Calculated properties

HSE06 predicts that an O-site vacancy (V_{O}) in trigonal InGeO₃ [#162] has a (2+/1+) level relative to the valence band maximum of 1.20 eV, a (2+/1+) level's depth below the conduction band minimum of 1.54 eV, a (1+/0) level relative to the valence band maximum of 1.26 eV and a (1+/0) level's depth below the conduction band minimum of 1.47 eV.

r²SCAN gives a (011) slab of orthorhombic CuPdRhS₄ [#74] (Cu termination above 3 S) a work function φ of 6.19 eV.

r2SCAN with HSE06 band edges gives N on O's site in Sr2GaSbO6 [I4/m] (site 4e at 0 0 0.25, in the growth that favours it most) a charge-state +1 formation energy (EF at the VB maximum) of 2.12 eV, a charge-state 0 formation energy (EF at the VB maximum) of 3.48 eV and a charge-state -1 formation energy (EF at the VB maximum) of 5.72 eV.

r²SCAN gives the (10-1) surface of NaPTeO5 [P-1] (ending in Na over O, from the bulk band edges) an ionization energy of 5.85 eV.

r2SCAN+rVV10 with HSE06 band edges predicts that a Cd-on-Te antisite defect (Cd_{Te}) in orthorhombic MgCd₃Te₄ [#38] (site 4d at 0 0.25 0.88) (remark: further charges may be stable) has an unpaired electron count at charge +2 of 0.00, an unpaired electron count at charge 0 of 0.00 and an unpaired electron count at charge -1 of 1.

DD-RSH-CAM gives Zn vacancy in La3ZnGaSe7 [P63] a (2+/1+) level relative to the valence band maximum of 0.32 eV, a (2+/1+) level's depth below the conduction band minimum of 2.37 eV, a (1+/0) level relative to the valence band maximum of 0.34 eV, a (1+/0) level's depth below the conduction band minimum of 2.35 eV, a (0/2-) level relative to the valence band maximum of 0.63 eV and a (0/2-) level's depth below the conduction band minimum of 2.06 eV.

r²SCAN predicts that the (010) surface of Ca2Cu3Si [Cm] (ending in Ca2Cu3Si over Ca2Cu3Si) has a work function φ of 3.25 eV.

In experiments on PbTiO3 (P4mm), the ionisation energy is 6.9 eV (valence band maximum relative to vacuum). r²SCAN gives a (100) slab of tetragonal lead(II) titanate (a half layer of PbO termination above TiO₂, from the bulk band edges) an ionization energy of 5.18 eV.

r2SCAN with HSE06 band edges predicts that Eu on Nd's site in Nd(IO3)3 [P21/c] (in equilibrium with the phases into which the crystal would decompose) has an E_form (EF at midgap) of 0.31 eV.

r²SCAN predicts that orthorhombic calcium tetraborate (CaB₄O₇) [#31] has an energy above the convex hull of 6 meV/atom, a cohesion energy of 6.69 eV/atom and a volumetric mass density of 3.35 g cm⁻³.

r²SCAN predicts that a random alloy of PtCu0.75Fe2.25 [Pm-3m] has an average first-neighbour Pt–Cu interatomic distance of 2.63 Å, an average first-neighbour Pt–Fe interatomic distance of 2.64 Å, an average NN distance d(Cu–Cu) of 2.60 Å, an average first-neighbour Cu–Fe interatomic distance of 2.64 Å and an average NN distance d(Fe–Fe) of 2.64 Å.

HSE06 predicts that H diffusing interstitially in monoclinic zirconium(IV) oxide (1- charge state) has a migration energy barrier Em parallel to the (1 0 0) plane of 1.50 eV.

r²SCAN predicts that a (111) slab of cubic Mn₂RuSi [#216] (Mn termination above Si and, on the other side, Mn termination above Ru) has an average surface energy of the two slab faces of 1.76 J/m^2 and an average tensile surface stress (τ11 + τ22)/2 of 2.4 N/m.

r²SCAN gives a (100) slab of orthorhombic NbCoRuPt [#47] (NbPt termination above CoRu) a work function φ of 4.78 eV.

r2SCAN+rVV10 gives triclinic C₆H₆KLiO₇ [#2] an exfoliation energy of the unrelaxed monolayer of 16.1 meV/Å^2, a center-to-center distance between adjacent layers in the bulk of 10.41 Å and a shortest distance between atoms in adjacent layers of 2.30 Å.

r²SCAN predicts that a (112̄0) slab of trigonal CaTiTeO₆ [#149] (2 O termination above O) has a surface energy γ of 1.24 J/m^2.

HSE06 gives a (001) slab of tetragonal MgGa₂SnN₄ [#121] (a half layer of Ga termination above 2 N, from the bulk band edges) a CBM depth below vacuum of 3.03 eV.

r2SCAN+rVV10 predicts that a (0001) slab of trigonal tungsten sulfide selenide (WSeS) [#164] (S termination above W) has a displacement of surface sulfur atoms away from the middle of the slab of 0.00 Å.

r²SCAN gives an excess electron self-trapped as a small polaron in triclinic Nb₂MoO₈ [#1] a self-trapping energy of 0.34 eV, an energy level below the conduction band minimum of 1.11 eV, a strain energy of the distorted lattice of 0.77 eV and an activation energy for hopping of 0.04 eV.

r2SCAN with HSE06 band edges gives a Zr-on-Lu substitution (Zr_{Lu}) in zircon-type lutetium vanadate (in the growth that favours it most) (remark: further charges may be stable) an E_form (EF at midgap) of -0.98 eV.

r²SCAN gives the (11-20) surface of PrMgPt [P-62m] (ending in 2 Mg over 3 Pt) a work function φ of 3.38 eV.

r²SCAN predicts that a self-trapped electron in Li3AlN2 [Ia-3] (remark: no self-trapped carrier was found) has a self-trapping energy of 0.00 eV.

r²SCAN gives a (001) slab of orthorhombic barium yttrium oxide (BaY₂O₄) [#62] (O termination above O and Ba, from the bulk band edges) an ionization energy of 5.09 eV.

r2SCAN with HSE06 band edges predicts that Mg on Al's site in ZnAlON [Pmc21] (in equilibrium with the phases into which the crystal would decompose) (remark: further charges may be stable) has a charge-state 0 formation energy (EF at the VB maximum) of 2.54 eV and a charge-state -1 formation energy (EF at the VB maximum) of 3.54 eV.